Within harmonic transition-state theory on rev-vdW-DF2, the reaction AlH3(N(CH3)3)* → AlH3* + N(CH3)3* on Al-terminated θ-CuAl2(001) precovered with 1.1 acac per nm² (1.83 nm² cell, acac: acetylacetonate) (remark: this method missed its lab check on clean surfaces' barriers; only an estimate, as no saddle converged; may be too fast, as any rise to the separated fragments isn't counted) is found to have a log10 of the forward rate constant in s⁻¹ (200 °C) of 3.7, a log10 of the forward rate constant in s⁻¹ (300 °C) of 5.4, a log10 of the forward rate constant in s⁻¹ (400 °C) of 6.7 and a log10 of the reaction probability per collision from the gas (300 °C, if the layer doesn't block it) of 0.0.
Within r²SCAN+rVV10, the reaction Hf(MeCp)2Me(OMe) → Hf(MeCp)2(OMe)* + Me* (Hf(MeCp)2Me(OMe) = methoxo(methyl)bis(methylcyclopentadienyl)hafnium) at a full inhibitor layer of (dimethylamino)trimethylsilane (bound by SiMe3(NMe2) → SiC5H14N* + ½ H2; 2.0 per nm²), less one molecule per cell, on clean tungsten (110) surface (supercell area of 1.48 nm²) (remark: not checked against measurements) is found to have a reaction energy (from the separated reactants to the adsorbed products) of -2.28 eV.
Within r²SCAN+rVV10//rev-vdW-DF2, the reaction CoCp(CO)2* → CoCp(CO)* + CO* on Co(0001) (remark: the same calculation in rev-vdW-DF2 missed its lab check; its magnetic state may differ from rev-vdW-DF2's) is found to have an activation barrier from the adsorbed reactant of 0.21 eV and an energy of the transition state relative to the gas-phase reactant of -2.49 eV.
Within r²SCAN+rVV10//rev-vdW-DF2, the cyclo[CH(SiCl2)CHCHCHCH] ring on Ni-terminated Ni2Si(100), δ phase, axes ordered b < a < c (remark: the same calculation in rev-vdW-DF2 missed its lab check) is found to have a formation energy (against HCl(g), SiH4(g), CH4(g) and H2(g)) of 1.73 eV.
gaseous IrF3Cl (name: chlorotrifluoroiridium) was studied in binary-encounter-Bethe (BEB) theory on Hartree-Fock orbitals with an ωB97M-V threshold (remark: not checked against measurements; Hartree-Fock's electronic state may differ from DFT's), where its total electron-impact ionization cross section at 15 eV equals 0.332 Å², its total electron-impact ionization cross section at 20 eV equals 1.60 Å², its total electron-impact ionization cross section at 30 eV equals 4.58 Å², its total electron-impact ionization cross section at 50 eV equals 7.71 Å², its total electron-impact ionization cross section at 70 eV equals 8.89 Å² and its total electron-impact ionization cross section at 100 eV equals 9.34 Å².
Within r2SCAN, an O atom (bonded to 1 In and 2 Ga; 2.88 Å from the defect) at an O vacancy (charge +2; the missing O was bonded to 1 In, 1 Ga and 1 Zn; nearest metals Zn at 1.7 Å, Ga at 2.0 Å, In at 2.3 Å, Ga at 2.6 Å and Ga at 2.8 Å) in non-crystalline In–Ga–Zn oxide with [In]:[Ga]:[Zn] = 1:3:2 (remark: such values missed their lab check; a learned potential made the glass) is found to have a quadrupole coupling C_Q of ¹⁷O of 4.34 MHz and a field-gradient asymmetry η of 0.71.
Zr3In (Pm-3m) was studied in PBEsol, where its lattice constant a equals 4.410 Å. Experiment gives Zr3In (Pm-3m) a = 4.46 Å (L1_2).
Cl substituting for Sc at the coincidence interface of Al3Sc(111) with N-terminated WC-type TaN(0001) (one solute atom per 0.87 nm², matched at 1:4 surface cells, rotated by 0°, TaN strained by -1.6% and -1.6%) was studied in r2SCAN (remark: not checked against measurements; an idealized interface, with no sites tried inside the TaN), where its segregation energy from a substitutional site in bulk Al3Sc (negative if bound) (most stable site) equals -1.20 eV.
Within HSE06, the point defect N_i in alpha-Al2O3 (charge +1, spin 1, about C1 symmetry, nucleus: O with 4 Al at 1.89 to 1.99 Å, 2.47 Å from the atom with the most spin) (remark: a lower, rearranged state exists; the ground state is unsure) is found to have a net p spin on the atom (in its PAW sphere) of 0.030 electrons.
Si-terminated fluorite NiSi2(111) with a flat, clean surface (as-cut d_12 = 0.78 Å, second layer (Ni), 1x1 surface unit cell) was studied in r²SCAN + Boltzmann transport (remark: this method missed its lab check on pure metals), where its diffuseness 1 - p of electron scattering (share of drift momentum lost, 0 if specular) equals 0.495, its added resistivity times thickness per surface of a thick film equals 15.02 μΩ cm nm, its diffuseness 1 - p of electron scattering (share of drift momentum lost, 0 if specular) (before relaxation) equals 0.498 and its added resistivity times thickness per surface of a thick film (if it were fully diffuse) equals 30.32 μΩ cm nm.
Within rev-vdW-DF2, the band of the symmetric C-H stretch of CH2 bonded to C and N (one mode per cell) at the reacting site after the step O-H* + O-Hf(NEtMe)3* → (O)2Hf(NEtMe)2* + HNEtMe (earlier: Hf(NEtMe)4 binds at O-H and loses NEtMe as HNEtMe) on amorphous SiO2 surface model (OH coverage = 4.1 nm⁻²) (simulation cell of 1.5 nm²) (remark: one small patch, and a learned potential made the glass; the product may have lower forms) is found to have a mean length of the stretching bonds of 1.109 Å.
Within r2SCAN, polar o-ZrO2 with 3.12% of the cations replaced by Sr and 1.56% of the O sites left vacant as compensation (Zr31SrO63 SQS (one configuration), (111) film, in-plane strain -2% biaxial, single domain, long axis labelled 1, polarization axis labelled 3 with its sense taken from the fluorite parent) (remark: not checked against measurements) is found to have a piezoelectric constant e33 of -1.97 C/m², a piezoelectric constant e31 of -1.38 C/m², a piezoelectric constant e32 of -2.20 C/m², a piezoelectric constant e15 of -0.20 C/m² and a piezoelectric constant e24 of 0.70 C/m².
O vacancy in a-InGaZnO4 (quench rate 270 K/ps) (sample-averaged value) was studied in HSE06 + transition-state theory with r²SCAN prefactors (remark: a learned potential made the glass; not checked against measurements), where its log10 of the defect's diffusivity in cm²/s (at 100 °C, Fermi level at the conduction band minimum, with trapping at charge 0) equals -21.7, its log10 of the defect's diffusivity in cm²/s (at 200 °C, Fermi level at the conduction band minimum, with trapping at charge 0) equals -17.3, its log10 of the defect's diffusivity in cm²/s (at 300 °C, Fermi level at the conduction band minimum, with trapping at charge 0) equals -14.4 and its log10 of the defect's diffusivity in cm²/s (at 400 °C, Fermi level at the conduction band minimum, with trapping at charge 0) equals -12.4.
Within ωB97M-V/SMD//B3LYP-D4, the second transition state in the aqueous cleavage of the Ge-O bond of Ge(OH)3-OSi(OH)3 (a cluster model of SiGe's oxide) by HF2⁻ (3 further explicit waters, etchant at 1 mol/L, associative path; at this point: Ge-O breaks and H transfer) is found to have a Ge-O Wiberg bond order (bond to the leaving group) of 0.33, an intrinsic atomic orbital charge on the central Ge of 1.77 e and an intrinsic atomic orbital charge on the leaving O of -0.91 e.
Within transition-state theory on rev-vdW-DF2//r²SCAN+rVV10 (no better than guessing on published processes), the initial uptake of MoCl5 after the inhibitor aniline (100 Pa; a layer with a one-molecule gap in each cell wherever it stays) on bare Mo(110) versus AlN(0001), with NH2 on three in four of the top Al atoms and NH3 on the rest (precursor at 10 Pa) (remark: this method missed its lab check on sticking probabilities; first steps on ideal surfaces, not a film's selectivity; this approach missed its lab check on selectivity; uptake on AlN may be too low; uptake on Mo(110) may be too high) is found to have a log10 of the uptake rate on Mo(110) over that on AlN (250 °C) of 4.6, a log10 of the uptake rate on Mo(110) over that on AlN (400 °C) of 4.7 and a log10 of the uptake rate on Mo(110) over that on AlN (550 °C) of 4.7.
Within r²SCAN+rVV10, polar o-ZrO2 with 12.5% of the cations replaced by In and 3.12% of the O sites left vacant as compensation (unstressed, one Zr28In4O62 SQS, uniform polarization inversion, SA-type oxygen displacement across the cation planes, Pbcm structure on the path) is found to have a mean travel of the anions relative to the cations of 0.751 Å and an effective charge of an anion over its travel of -2.02 e.